Simulation summary

According to r²SCAN, an arsenic dopant on a silicon site (As_Si) (site 5 of 6) in HfZrTi2Si8 [Cm, monoclinic] (on 1 of 16 sublattice sites) has a DOS within ~0.4 eV of EF of 0.312 states/eV per atom.
According to GGA-PBEsol, MnP-type palladium monogermanide(0 1 0) surface [Pnma, orthorhombic] (3.6 Å thick film) has a DOS within ~0.4 eV of EF of 0.527 states/eV per atom.
According to SCAN, a manganese dopant on a zirconium site (Mn_Zr) in ZrTa2C3 [P-3m1, trigonal] (on 1 of 4 sublattice sites) has a DOS within ~0.4 eV of EF of 0.307 states/eV per atom, an electron spin polarization in an energy window around EF of 12.67 %, a total spin magnetic moment of the cell of 3.798 μB and a maximum local spin moment of 3.434 μB.
According to LDA, an antimony dopant on a silicon site (Sb_Si) (next to 1 C) in SnCSi6 [P-42m, tetragonal] (on 1 of 24 sublattice sites) has a DOS within ~0.4 eV of EF of 0.226 states/eV per atom.
According to optB88-vdW, a neutral arsenic-on-palladium antisite (As_Pd) in CaPd2As2 [I4/mmm, tetragonal] (calculated in a cell of 25 atoms) has a DOS within ~0.4 eV of EF of 0.390 states/eV per atom.
According to LDA, ZrZnP [P31m] has a DOS within ~0.4 eV of EF of 0.534 states/eV per atom.
According to GGA-PBEsol, a neutral zirconium-site vacancy (V_Zr) in ZrMoN2 [P-6m2, hexagonal] (calculated in a cell of 36 atoms) has a DOS within ~0.4 eV of EF of 0.291 states/eV per atom.
According to rVV10, an iodine dopant on a selenium site (I_Se) (site 2 of 4) in NbW3Se8 [P-6m2, hexagonal] (on 1 of 24 sublattice sites) has a DOS within ~0.4 eV of EF of 0.298 states/eV per atom.
According to GGA-PBEsol, As substituting for N in MoN [P63/mmc] (1 in 16) has a DOS within ~0.4 eV of EF of 0.448 states/eV per atom.
At the r²SCAN level, TaNbC2 [P-6m2, hexagonal] shows a DOS within ~0.4 eV of EF of 0.715 states/eV per atom.
At the r²SCAN level, a neutral Si vacancy (next to 2 Hf, 4 Si and 2 Ti) in HfTi3Si8 [Amm2] (36-atom cell) shows a DOS within ~0.4 eV of EF of 0.276 states/eV per atom.
At the r²SCAN+D3(BJ)+SOC level, a tantalum dopant on a niobium site (Ta_Nb) in NbMoS4 [P-6m2, hexagonal] ((0001)-oriented, in-plane biaxial strain of +3%, 1 of 4 sites doped) shows a DOS within ~0.4 eV of EF of 0.310 states/eV per atom.